Calculated properties

Cu₄S₄Zr (#121), (001) surface, 10.7-Å-thick slab | HSE06 | calculated band gap E_g 2.3 eV
CrInO₂ (#166) | SevenNet-l3i5 (machine-learned potential) | Hill-averaged shear modulus G_H 48.99 GPa | Hill-averaged Young's modulus 127.8 GPa | elastic stiffness coefficient c11 197.8 GPa | elastic stiffness coefficient c12 71.68 GPa | elastic stiffness coefficient c13 36.49 GPa | elastic stiffness coefficient c33 301.9 GPa
CCoLa (#14), (010) surface, 9.3-Å-thick slab | LDA (remark: doubtful: it includes the strain energy of another functional's geometry) | E_surf 1.6 J m-2
Bi₄OSTe₄ (#10) | SCAN+rVV10 | enthalpy of formation -0.3 eV per atom
AsIn₃Sb₂ (#12) | r2SCAN | a-axis length 6.081 Å | b lattice parameter 5.948 Å | unit-cell parameter c 18.22 Å | density 6.682 g/cm³ | mean nearest-neighbour (NN) spacing 2.859 Å | lattice parameter β (conventional cell) 90.50 degrees
rhenium ditelluride (#205) | PET-OMat-S (machine-learned potential) | V/N 24 Å3/atom
ordered GeS₀.₅Se₀.₅ (#156) | LDA | electronic DOS in a window of about ±0.4 eV centered on the Fermi energy 0.069 states/eV per atom
Br₂SeSr₂ (#166), two-dimensional (2D) nanosheet, 1L nanosheet | vdW-DF-C09 | enthalpy of formation -2.4 eV per atom
WNi3 (I4/mmm), (100) surface, 3.5 Å film | MACE-MPA-0 (machine-learned potential) | E_surf 2.5 J m-2
HfO₈TiW₂ (#44), N-on-O substitution (N_O) (site 1 of 4), 12.5% N-doped | r2SCAN | a-axis length 6.703 Å | b lattice parameter 6.732 Å | unit-cell parameter c 6.083 Å | average bond length at the dopant site (3 nearest neighbors) 1.978 Å | relative change in volume per atom 0.529 %
CaCu2Zn2 (I4/mmm) | r2SCAN | a-axis length 4.147 Å | unit-cell parameter c 20.16 Å
BSF (P21/m), neutral S interstitial, 24-atom cell, from the pure elements | r2SCAN+D3(BJ) | E_f 1.7 eV